First-principles data

| formula | case | theory | mean length of the Al atom's bonds to the host (in the sixth atomic layer) [Å] | mean length of the Al atom's bonds to the host (in the ninth atomic layer) [Å] | mean length of the Al atom's bonds to the host (in the top atomic layer, without that site's H) [Å] |
|---|---|---|---|---|---|
| H-terminated Si(001)-(2×1) under +3.0% biaxial strain | neutral Al atom on Si's site, lateral cell area of 2.51 nm² | r2SCAN+rVV10 | 2.45 | 2.45 | 2.44 |